Q: What does r2SCAN, against HSE06's band edges give for Fe-site Co in arsenopyrite iron sulfarsenide?
A: The dopant donor level below the conduction-band bottom is 0.43 eV, the defect's deepest level, from the nearer band edge is 0.43 eV and the defect's acceptor level, above the valence-band top is 1.25 eV.